SrCa3Rh2Ag2N2 (Fmmm) | HSE06 | ΔHf: -0.5 eV/atom
CaYAgS3 (P21/m) | r2SCAN+SOC (remark: doubtful: it includes the strain energy of another functional's geometry) | ΔHf: -1.8 eV/atom
Al4NPAs2 (I-42m) | rSCAN (remark: doubtful: it includes the strain energy of another functional's geometry) | ΔHf: -0.8 eV/atom
Pt6Ir4AlCo (Amm2) | r2SCAN (remark: not the ground state) | ΔHf: -0.1 eV/atom
ordered Hf₀.₆Zr₀.₄S₀.₄Se₁.₆ (Cm) | HSE06+D3(BJ) (remark: doubtful: it includes the strain energy of another functional's geometry) | ΔHf: -1.6 eV/atom
tin sesquiselenide (Sn₂Se₃) (Pnma) | MS1 (remark: doubtful: it includes the strain energy of another functional's geometry) | ΔHf: -0.3 eV/atom
YbZn11 (I41/amd) | MS1 (remark: doubtful: it includes the strain energy of another functional's geometry) | ΔHf: -0.2 eV/atom
ScInW₂O₈ (P3̄m1) | r2SCAN+rVV10 | ΔHf: -2.5 eV/atom
Mg₄CuSe₅ (Immm) | r2SCAN | ΔHf: -1.1 eV/atom
Sr₂Pd₂Ga (Immm) | PBEsol | ΔHf: -0.6 eV/atom
NiPtAl (Pnma) | PBEsol | ΔHf: -0.7 eV/atom
Cd₃BPO₇ (Cm) | PBEsol | ΔHf: -1.8 eV/atom
LaAu2In (P63/mmc) | r2SCAN | ΔHf: -0.8 eV/atom
LaSe2 (P21/c) | vdW-DF-cx (remark: doubtful: it includes the strain energy of another functional's geometry) | ΔHf: -1.9 eV/atom
TiNb2Ge6 (C222) | r2SCAN | ΔHf: -0.4 eV/atom
Ti₂Te (I4/mmm) | HSE06 (remark: doubtful: it includes the strain energy of another functional's geometry) | ΔHf: -0.5 eV/atom
ordered Sn₀.₅Si₁.₅S₃ (R3) | r2SCAN+rVV10 | ΔHf: -0.4 eV/atom
MgSn5Te6 (C2/m) | HSE06 (remark: doubtful: it includes the strain energy of another functional's geometry) | ΔHf: -0.4 eV/atom
magnesium orthogermanate (Mg₂GeO₄) (Imma) | r2SCAN+D3(BJ)-ATM | ΔHf: -2.6 eV/atom
Ge₅Sb₃ (Pm3̄m) | PET-OMat-S (machine-learned potential) | ΔHf: 0.2 eV/atom
YTi₂Ru₃ (P4/mmm) | MACE-MPA-0 (machine-learned potential) | ΔHf: -0.6 eV/atom
Ni₃Pd₃InSn (Pm) | PBEsol | ΔHf: -0.3 eV/atom
ordered Mg₀.₅Cd₀.₂₅Zn₀.₂₅Te (Cm) | HSE06 (remark: doubtful: it includes the strain energy of another functional's geometry) | ΔHf: -0.8 eV/atom
Ni₆In₂N (Fm3̄m) | MACE-MPA-0 (machine-learned potential) | ΔHf: -0.1 eV/atom